| crystal | space group | case | theory | result |
|---|---|---|---|---|
| Zn3Mo2O9 | P2_1/m | mercury replacing zinc (site 3 of 3), 1 out of 6 | PBEsol | theoretical widest DOS gap near the Fermi level EF 2.648 eV; theoretical energy of the lowest unoccupied state relative to the highest occupied state 2.648 eV |
| In2GaTeSe2 | P3m1 | - | MN15 | theoretical widest DOS gap near the Fermi level EF 1.972 eV; theoretical energy of the lowest unoccupied state relative to the highest occupied state 1.972 eV |
| hexagonal perovskite barium nickelate | - | magnesium replacing nickel, 1 out of 6 | HSE06 | theoretical widest DOS gap near the Fermi level EF 2.291 eV; theoretical energy of the lowest unoccupied state relative to the highest occupied state 0.446 eV; cell spin magnetic moment 2 μ_B; largest atomic spin magnetic moment 0.257 μ_B |
| yttrium oxytungstate | P4_2/mnm | niobium replacing tungsten, 1 out of 4 | HSE06 | theoretical widest DOS gap near the Fermi level EF 3.718 eV; theoretical energy of the lowest unoccupied state relative to the highest occupied state 0.319 eV; cell spin magnetic moment 1 μ_B; largest atomic spin magnetic moment 0.224 μ_B |